Simulation summary

According to DFT-r2SCAN, AcNbO4 [I4_1/a, #88] has an electronic permittivity by r2SCAN of 4.00.

At the the learned potential PET-MAD, at its own relaxed structure and not DFT's level, AcPdAsN [P4/nmm, #129] shows a volume in a learned potential, at its own relaxed structure of 21.17 Å³ per atom, a formation energy in a learned potential, at its own relaxed structures of -0.771 eV per atom and an energy above rivals in a learned potential, at its own relaxed structures of 218 meV per atom.

According to rev-vdW-DF2, Ti2CCl2 MXene has a volume of 15 Å³ per atom.

At the r²SCAN+rVV10 level, ordered Rb0.5K1.5PdC2 [Pm, #6] shows a shear modulus of 16 GPa and a Young's modulus of 42 GPa.

According to DFT-PBEsol, 1T-Ta2CS2 [P-3m1, #164] has a phonon-limited resistivity at 300 K along the best direction of 30.94 μΩ cm, a ratio of the highest to the lowest resistivity by direction of 16.77 and a resistivity at 300 K of a square wire 8 nm wide of 43.3 μΩ cm.

According to DFT-HSE06, Sr2MnRuO6 [I4/m] has a volume of 12 Å³ per atom.

At the r²SCANh level, CuFeO(AsO4) [C2/c] shows a largest atomic moment of 4.01 μB, a magnetisation of 0.00 T and a lead of parallel spins over the best other order of -48 meV per magnetic atom.

At the DFT-HSE06 level, CaCd2As2 [P-3m1] shows a calculated band gap of 0.9 eV.

According to r²SCAN+rVV10, CuSi2O5 [Cmc2_1, #36] (remark: the magnetic order is undecided) has a net magnetic moment of 0.1 μB per atom.

At the DFT-r2SCAN level, Na3AuTe2 [R-3c, #167] shows a formation energy of -0.9 eV per atom.

At the DFT-r2SCAN level, Ta6Ni8Os8Be7 [Fm-3m, #225] shows a volume of 12 Å³ per atom.

At the DFT-r2SCAN level, NiPdGe2 [Pmc21] shows a density of 8.76 g/cm³, an energy above competing phases of 12 meV/atom, a cohesive energy of 4.46 eV/atom and a states at Fermi level of 0.27 per eV per atom.

According to DFT-PBE, Zr4TiPb3 [Cmcm, #63] has a net magnetic moment of 0.0 μB per atom.

At the PBEsol+U+V (U and V by linear response) level, CoMoCl6 [C2] (element: Mo) shows a band gap by PBEsol+U+V of 1.05 eV.

According to DFT-r2SCAN, GdPd3H [P4mm] has a size of the swelling with its H of 3.7 %.

According to DFT-r2SCAN, Rb2K4Kr3Te3 [I4/mmm] has a formation energy of -0.9 eV per atom.

According to r²SCAN+rVV10, AuTe2I [Pmma, #51] has a formation energy of -0.1 eV per atom.

At the r²SCAN+U level, MnO [Amm2] shows a calculated least direct gap of 0.64 eV.

According to DFT-HSE06, LiErS2 [R-3m, #166] (remark: 4f levels left out) has a calculated band gap of 2.8 eV.

According to DFT-r2SCAN, PtRuTe4 [P2/m, #10] has a net magnetic moment of 0.0 μB per atom.

According to DFT-r2SCAN, EuLuSb [I4/mmm, #139] has a bulk modulus of 48 GPa.

According to DFT-r2SCAN, ScVNi2Ge2 [P-4m2, #115] has a formation energy of -0.6 eV per atom.

At the r²SCAN+U level, CuMnTeO6 [P1] shows a formation energy of -1.3 eV per atom.

According to DFT-r2SCAN, Sr2Ru3O9(OH) [Cm] has a net magnetic moment of 0.2 μB per atom.

At the DFT-r2SCAN level, Nowotny–Juza LiZnP shows a calculated least direct gap of 2.23 eV.

At the DFT-r2SCAN level, SrMnCuAs2 [I-4m2, #119] shows a net magnetic moment of 0.8 μB per atom.

At the DFT-r2SCAN level, CuNiO2 [P6_3/mmc, #194] shows a volume of 10 Å³ per atom.

According to DFT-r2SCAN, CeY2As3 [P-3m1] (remark: the magnetic order is undecided) has a largest atomic moment of 0.89 μB, a magnetisation of 0.07 T, a size of the spin polarisation at Fermi level of 83 % and a lead of parallel spins over the best other order of 0.0 meV per magnetic atom.

According to DFT-r2SCAN, GdPdAuIn [F-43m, #216] has a formation energy of -0.8 eV per atom.

According to DFT-r2SCAN, MnZnSn2As4 [I-4, #82] has a largest atomic moment of 4.14 μB, a magnetisation of 0.00 T and a lead of parallel spins over the best other order of -31 meV per magnetic atom.

At the r²SCAN+U level, Rb2LiVCl6 [R-3m] shows a calculated least direct gap of 1.49 eV.

According to r²SCAN+rVV10, ordered Cs0.5K0.5H [P6_3/mmc, #194] has a volume of 26 Å³ per atom.